DFT results

Crystal & Space group & Method & Remark & Magnetic moment per atom [Bohr magnetons per atom] \\
\hline
Y6Ir2O & P21/c & r2SCAN & the magnetic order is undecided & 0.0 \\
trigonal Ge₃TeSe₂ & P3m1 & optB86b-vdW & - & 0.0 \\
monoclinic Ag₄Pt₃ & C2/m & r2SCAN & - & 0.0 \\
Zn2SiTe4 & I-42m & r2SCAN+rVV10 & - & 0.0 \\
triclinic V₂CuO₆ & P1̄ & HSEsol & the magnetic order is undecided & 0.1 \\
orthorhombic InLiSiO₄ & Pnma & r2SCAN & - & 0.0 \\
orthorhombic Te₂SeO₇ & Pmn2₁ & r2SCAN & - & 0.0 \\
Na4Cu3FeO8 & C2/m & r2SCAN+U & the magnetic order is undecided & 0.3 \\
MnSr₂Ge₂O₇ melilite & - & r2SCAN+U & - & 0.0 \\
27R-SiC & - & r2SCAN & - & 0.0 \\
monoclinic Bi₃Ca₆O & Cc & r2SCAN+rVV10 & the magnetic order is undecided & 0.1 \\
tetragonal ZnBaAsH & P4/nmm & r2SCAN+rVV10 & - & 0.0 \\
CdI2-type GeI₂ & - & HSE06+D3 & - & 0.0 \\
Ca2AuN & Cmcm & r2SCAN & - & 0.0 \\
theta-AlF₃ & - & r2SCAN & - & 0.0 \\
monoclinic ZnSr₂AsN & P2₁/m & r2SCAN & - & 0.0 \\